We ran HSE06 on a magnesium–zirconium defect pair (MgAl–ZrAl) in aluminum nitride (AlN) (charge +1, spin 1/2, about Cs symmetry, nucleus: N with 4 Al at 1.89 Å, 2.89 Å from the atom with the most spin, mean of 2 alike) and found that its nitrogen-14 hyperfine interaction tensor eigenvalue closest to zero is -0.74 MHz, its intermediate-magnitude principal value of the ¹⁴N hyperfine tensor is -0.77 MHz, its largest-magnitude principal value of the ¹⁴N hyperfine tensor is 9.50 MHz and its part of the ¹⁴N hyperfine constant a$_{iso}$ due to core-electron spin polarization is -3.30 MHz.